Crystal, Symmetry, System, Functional, Result
GaSbO4, Cmmm, electrons, HSE06 + spin-orbit coupling, 300 K Seebeck coefficient when doped to 1e+18 carriers per cubic centimeter -319 μV K⁻¹; 300 K Seebeck coefficient when doped to 1e+19 carriers per cubic centimeter -140 μV K⁻¹; 300 K Seebeck coefficient when doped to 1e+20 carriers per cubic centimeter -37 μV K⁻¹
BaPbF₆, #148, -, r2SCAN meta-GGA, electron polaron coupling constant α 5.21; electron polaron stabilization energy 193 meV; effective mass of the electron polaron 3.5 m_e; mean longitudinal optical phonon energy 34 meV
In2Te5, I4/m, -, r²SCAN+rVV10, vibrational Helmholtz free energy at 50 K 17 meV atom⁻¹; vibrational Helmholtz free energy at 100 K 8 meV atom⁻¹; vibrational Helmholtz free energy at 200 K -23 meV atom⁻¹; vibrational Helmholtz free energy at 298 K -67 meV atom⁻¹; vibrational Helmholtz free energy at 600 K -244 meV atom⁻¹; vibrational Helmholtz free energy at 1000 K -539 meV atom⁻¹
Ba₃La₄O₉, #146, -, r2SCAN meta-GGA, band center of the strongest IR absorption 253 1/cm; integrated molar absorption coefficient of the strongest IR band 3923 km/mol; total IR intensity 14275 km/mol; maximum polar-mode LO frequency ω_LO 596 1/cm
BaNd2ZnO5, I4/mcm, -, HSE06 hybrid DFT, high-frequency dielectric constant 4.16; refraction index 2.04; optical birefringence 0.018; sub-bandgap reflectance 0.117; electronic polarisability 16.2 Å³ per formula unit
olivine-type CaMgGeO₄, -, at a temperature of 600 K, r2SCAN meta-GGA, κ_L along a 2.6 W m-1 K-1; κ_ph ∥ b 3.8 W m-1 K-1; lattice thermal conductivity κ_l in the c direction 4.0 W m-1 K-1
BaSe₂O₅, #14, electrons in the conduction band, HSE06 + spin-orbit coupling, 600 K Seebeck coefficient when doped to 1e+18 carriers per cubic centimeter -734 μV K⁻¹; 600 K Seebeck coefficient when doped to 1e+19 carriers per cubic centimeter -536 μV K⁻¹; 600 K Seebeck coefficient when doped to 1e+20 carriers per cubic centimeter -338 μV K⁻¹; 600 K Seebeck coefficient when doped to 1e+21 carriers per cubic centimeter -143 μV K⁻¹
Ba3W2O9, R-3m, electrons, r²SCAN + spin-orbit coupling, 900 K Seebeck coefficient when doped to 1e+18 carriers per cubic centimeter -700 μV K⁻¹; 900 K Seebeck coefficient when doped to 1e+19 carriers per cubic centimeter -502 μV K⁻¹; 900 K Seebeck coefficient when doped to 1e+20 carriers per cubic centimeter -309 μV K⁻¹; 900 K Seebeck coefficient when doped to 1e+21 carriers per cubic centimeter -148 μV K⁻¹
MgZnSn₂As₄, #82, -, r²SCAN+rVV10 and r²SCAN, electron polaron coupling constant α 0.071; electron polaron stabilization energy 2.1 meV; effective mass of the electron polaron 0.055 m_e; Fröhlich polaron coupling constant for holes 0.184; polaron binding energy E_p (holes) 5.6 meV; mean longitudinal optical phonon energy 30 meV
PrSn₂, #65, -, r2SCAN meta-GGA, intrinsic resistivity at 300 K 30.0 micro-ohm cm
Li2PtO3, C2/m, -, r2SCAN meta-GGA, E above hull 0.0 meV atom⁻¹; cohesion energy 4.39 eV/atom; volumetric mass density 7.67 g/cc; SOC-corrected formation energy -1.510 eV/atom
CrVO₃, #148, at a temperature of 600 K, r²SCAN+U, phonon frequency below which 50% of the heat is carried for a grain size of 100 nm 154 1/cm; phonon frequency below which 90% of the heat is carried for a grain size of 100 nm 305 1/cm
InAlS₂, #12, at a temperature of 300 K, r²SCAN+rVV10, "median phonon group velocity (heat-carrying modes, κ_max direction) 2.7 km/s; median lifetime of heat-carrying phonons along the direction of highest thermal conductivity 1.6 ps"
MgMnSiO₅, #2, -, r²SCAN+U and HSE06, maximum polar-mode LO frequency ω_LO 1032 1/cm
YIr₄B₄, #86, -, HSE06 + spin-orbit coupling, intrinsic a-axis conductivity normalised by the relaxation time τ at room temperature 45 ×10¹⁸ per Ω m s; intrinsic a-axis conductivity normalised by the relaxation time τ at 600 K 45 ×10¹⁸ per Ω m s; intrinsic a-axis conductivity normalised by the relaxation time τ at 900 K 46 ×10¹⁸ per Ω m s; undoped electrical conductivity over relaxation time along the c axis at room temperature 250 ×10¹⁸ per Ω m s; undoped electrical conductivity over relaxation time along the c axis at 600 K 250 ×10¹⁸ per Ω m s; undoped electrical conductivity over relaxation time along the c axis at 900 K 240 ×10¹⁸ per Ω m s
Sn3GeO8, Immm, electrons, r²SCAN + spin-orbit coupling, 900 K Seebeck coefficient when doped to 1e+18 carriers per cubic centimeter -446 μV K⁻¹; 900 K Seebeck coefficient when doped to 1e+19 carriers per cubic centimeter -253 μV K⁻¹; 900 K Seebeck coefficient when doped to 1e+20 carriers per cubic centimeter -95 μV K⁻¹